TlV2SbO8 (Pnma) by r²SCAN → valence-band separation Ev1 − Ev2 0.00 eV
Sc10Sn3Te3 (P-62m) by r²SCAN → closest Sc–Sn contact distance 2.87 angstrom, closest Sc–Te contact distance 2.87 angstrom, minimum Sc–Sc interatomic distance 2.96 angstrom
C18H10F8N2O2 (C2/c) by r2SCAN+rVV10 → mean C Bader volume 8.2 Å3, mean H Bader volume 5.9 Å3, mean O Bader volume 17.0 Å3, mean N Bader volume 11.1 Å3, mean F Bader volume 15.4 Å3
ZrPtZn11 (C2/m) by r²SCAN → worst-axis resistivity scaling figure of merit ρ0 × λ 19.6 ×10⁻¹⁶ Ω m²